First-principles data

[transition-state theory on rev-vdW-DF2 on r2SCAN+rVV10 geometries] ZnSnO3 glass, one H2O molecule (remark: not checked against measurements; a learned potential made the glass; may hold only below about 10^5 Pa; for the intact gas, which may also react with the glass; may be too low, as a cell with no path isn't counted; uncertain by an order of magnitude or more; a real film may be far more permeable): log10(permeability in mol/(m s Pa)), 25 °C, dilute gas, median from one supercell = -64.3
[transition-state theory on r2SCAN+rVV10] CaMgSi2O6 glass, one H2 molecule, at one cell's bottleneck, in a ring of 1 Mg, 4 Si and 5 O atoms, centred 1.88 Å from the nearest atom of the undisturbed glass, closest contact H to Mg 1.98 Å (remark: not checked against measurements; a learned potential made the glass; bonds of the glass change; a lower path may be missing; uncertain by an order of magnitude or more; a real film may be far more permeable): log₁₀[P/(mol m⁻¹ s⁻¹ Pa⁻¹)] (that cell, dilute gas, 25 °C) = -33.0, log₁₀[P/(mol m⁻¹ s⁻¹ Pa⁻¹)] (that cell, dilute gas, 200 °C) = -25.9, log₁₀[P/(mol m⁻¹ s⁻¹ Pa⁻¹)] (that cell, dilute gas, 400 °C) = -22.3, log₁₀[P/(mol m⁻¹ s⁻¹ Pa⁻¹)] (that cell, dilute gas, 900 °C) = -18.7
[transition-state theory on r2SCAN+rVV10] amorphous TiSi2O6, one HCl molecule, at one cell's bottleneck, in a ring of 2 Ti, 4 Si and 6 O atoms, centred 1.8 Å from the nearest atom of the undisturbed glass, closest contact H to O 2.14 Å (remark: not checked against measurements; a learned potential made the glass; may hold only below about 10^5 Pa; for the intact gas, which may also react with the glass; uncertain by an order of magnitude or more; a real film may be far more permeable): log₁₀[P/(mol m⁻¹ s⁻¹ Pa⁻¹)] (that cell, dilute gas, 25 °C) = -39.7
[transition-state theory on r2SCAN on r2SCAN+rVV10 geometries] LaAlO3 glass, one H2O molecule (remark: not checked against measurements; a learned potential made the glass; may hold only below about 10^-5 Pa; for the intact gas, which may also react with the glass; may be too low, as a cell with no path isn't counted; uncertain by an order of magnitude or more; a real film may be far more permeable; in some cells the gas reacts beyond the saddle, or one of the path's saddles is unconfirmed, so the barrier may be too low, or a lower path may be missing): log10(permeability in mol/(m s Pa)), 25 °C, dilute gas, median from one supercell = -47.4
[transition-state theory on PBE0-D3(BJ) on r2SCAN+rVV10 geometries] GeSe glass, one H2 molecule (remark: not checked against measurements; a learned potential made the glass; uncertain by an order of magnitude or more; a real film may be far more permeable; in some cells the top is approximate, as no saddle converged, or a lower path may be missing): dilute-gas permeability at 25 °C (log10 of the value in mol/(m s Pa), median of 5 cells) = -25.0, dilute-gas permeability at 200 °C (log10 of the value in mol/(m s Pa), median of 5 cells) = -20.4, dilute-gas permeability at 400 °C (log10 of the value in mol/(m s Pa), median of 5 cells) = -18.0
[transition-state theory on r2SCAN+rVV10] amorphous Ga2O3, one Ne atom (remark: not checked against measurements; a learned potential made the glass; uncertain by an order of magnitude or more; a real film may be far more permeable; in some cells the barrier is only a lower bound for its path, or one of the path's saddles is unconfirmed, so the barrier may be too low, or a lower path may be missing): dilute-gas permeability at 25 °C (log10 of the value in mol/(m s Pa), median of 5 cells) = -53.5, dilute-gas permeability at 200 °C (log10 of the value in mol/(m s Pa), median of 5 cells) = -39.0, dilute-gas permeability at 400 °C (log10 of the value in mol/(m s Pa), median of 5 cells) = -31.6
[transition-state theory on r2SCAN+rVV10] amorphous As2Se3, one triplet O2 molecule, at one cell's bottleneck, centred 1.57 Å from the nearest atom of the undisturbed glass, closest contact O to As 2.91 Å (remark: not checked against measurements; a learned potential made the glass; the search can miss sites where the gas takes an electron or reacts; one of the path's saddles is unconfirmed, so the barrier may be too low; uncertain by an order of magnitude or more; a real film may be far more permeable): log₁₀[P/(mol m⁻¹ s⁻¹ Pa⁻¹)] (that cell, dilute gas, 25 °C) = -25.3, log₁₀[P/(mol m⁻¹ s⁻¹ Pa⁻¹)] (that cell, dilute gas, 200 °C) = -21.4, log₁₀[P/(mol m⁻¹ s⁻¹ Pa⁻¹)] (that cell, dilute gas, 400 °C) = -19.4
[transition-state theory on r2SCAN+rVV10] SiO2 glass, one NH3 molecule, at one cell's bottleneck, in a ring of 11 Si and 11 O atoms, centred 2.2 Å from the nearest atom of the undisturbed glass, closest contact H to O 2.10 Å (remark: not checked against measurements; a learned potential made the glass; may hold only below about 10^3 Pa; a lower path may be missing; uncertain by an order of magnitude or more; a real film may be far more permeable): log₁₀[P/(mol m⁻¹ s⁻¹ Pa⁻¹)] (that cell, dilute gas, 25 °C) = -24.0
[transition-state theory on rev-vdW-DF2 on r2SCAN+rVV10 geometries] amorphous Zr2Al2O7, one Ne atom (remark: not checked against measurements; a learned potential made the glass; uncertain by an order of magnitude or more; a real film may be far more permeable; in some cells counted from a lower form of the glass): dilute-gas permeability at 25 °C (log10 of the value in mol/(m s Pa), median of 5 cells) = -67.1, dilute-gas permeability at 200 °C (log10 of the value in mol/(m s Pa), median of 5 cells) = -47.5, dilute-gas permeability at 400 °C (log10 of the value in mol/(m s Pa), median of 5 cells) = -37.6
[transition-state theory on r2SCAN+rVV10] La2Si2O7 glass, one H2O molecule (remark: not checked against measurements; a learned potential made the glass; may hold only below about 10^-4 Pa; for the intact gas, which may also react with the glass; uncertain by an order of magnitude or more; a real film may be far more permeable; in some cells what the saddle joins is unconfirmed, or the barrier is only a lower bound for its path, or a lower path may be missing): dilute-gas permeability at 25 °C (log10 of the value in mol/(m s Pa), median of 5 cells) = -29.5
[transition-state theory on r2SCAN+rVV10] GeS2 glass, one Kr atom, at one cell's bottleneck, centred 2.36 Å from the nearest atom of the undisturbed glass, closest contact Kr to S 3.19 Å (remark: not checked against measurements; a learned potential made the glass; what the saddle joins is unconfirmed; the barrier is only a lower bound for its path; uncertain by an order of magnitude or more; a real film may be far more permeable): log₁₀[P/(mol m⁻¹ s⁻¹ Pa⁻¹)] (that cell, dilute gas, 25 °C) = -28.1, log₁₀[P/(mol m⁻¹ s⁻¹ Pa⁻¹)] (that cell, dilute gas, 200 °C) = -22.9, log₁₀[P/(mol m⁻¹ s⁻¹ Pa⁻¹)] (that cell, dilute gas, 400 °C) = -20.3
[transition-state theory on r2SCAN+rVV10] amorphous MgSiO3, one Kr atom, at one cell's bottleneck, in a ring of 2 Mg, 3 Si and 5 O atoms, centred 1.69 Å from the nearest atom of the undisturbed glass, closest contact Kr to O 2.57 Å (remark: not checked against measurements; a learned potential made the glass; bonds of the glass change; counted from a lower form of the glass; uncertain by an order of magnitude or more; a real film may be far more permeable): log₁₀[P/(mol m⁻¹ s⁻¹ Pa⁻¹)] (that cell, dilute gas, 25 °C) = -84.6, log₁₀[P/(mol m⁻¹ s⁻¹ Pa⁻¹)] (that cell, dilute gas, 200 °C) = -58.7, log₁₀[P/(mol m⁻¹ s⁻¹ Pa⁻¹)] (that cell, dilute gas, 400 °C) = -45.6, log₁₀[P/(mol m⁻¹ s⁻¹ Pa⁻¹)] (that cell, dilute gas, 900 °C) = -32.4
[transition-state theory on r2SCAN+rVV10] Sc2O3 glass, one triplet O2 molecule (remark: not checked against measurements; a learned potential made the glass; the search can miss sites where the gas takes an electron or reacts; for the intact gas, which may also react with the glass; may be too low, as a cell with no path isn't counted; uncertain by an order of magnitude or more; a real film may be far more permeable; in some cells what the saddle joins is unconfirmed, or the gas is partly an ion, which semilocal DFT favours, or some of the gas's spin passes to the glass, or a lower path may be missing, or the top is approximate, as no saddle converged, or one of the path's saddles is unconfirmed, so the barrier may be too low): dilute-gas permeability at 25 °C (log10 of the value in mol/(m s Pa), median of 4 cells) = -81.1, dilute-gas permeability at 200 °C (log10 of the value in mol/(m s Pa), median of 4 cells) = -57.1, dilute-gas permeability at 400 °C (log10 of the value in mol/(m s Pa), median of 4 cells) = -44.8
[transition-state theory on r2SCAN+rVV10] silicon-rich hydrogenated amorphous silicon nitride (SiN:H) with 13% H (modelled as Si52N56H16), one NH3 molecule, at one cell's bottleneck, in a ring of 10 Si and 6 N atoms, centred 1.33 Å from the nearest atom of the undisturbed glass, closest contact H to H 1.65 Å (remark: not checked against measurements; the glass is a bond-switching model; for the intact gas, which may also react with the glass; a lower path may be missing; uncertain by an order of magnitude or more; a real film may be far more permeable): log₁₀[P/(mol m⁻¹ s⁻¹ Pa⁻¹)] (that cell, dilute gas, 200 °C) = -36.5, log₁₀[P/(mol m⁻¹ s⁻¹ Pa⁻¹)] (that cell, dilute gas, 400 °C) = -30.4
[transition-state theory on r2SCAN+rVV10] Y2Si2O7 glass, one Kr atom, at one cell's bottleneck, in a ring of 2 Y, 3 Si and 5 O atoms, centred 1.69 Å from the nearest atom of the undisturbed glass, closest contact Kr to O 2.53 Å (remark: not checked against measurements; a learned potential made the glass; bonds of the glass change; uncertain by an order of magnitude or more; a real film may be far more permeable): log₁₀[P/(mol m⁻¹ s⁻¹ Pa⁻¹)] (that cell, dilute gas, 25 °C) = -79.0, log₁₀[P/(mol m⁻¹ s⁻¹ Pa⁻¹)] (that cell, dilute gas, 200 °C) = -55.2, log₁₀[P/(mol m⁻¹ s⁻¹ Pa⁻¹)] (that cell, dilute gas, 400 °C) = -43.1, log₁₀[P/(mol m⁻¹ s⁻¹ Pa⁻¹)] (that cell, dilute gas, 900 °C) = -30.9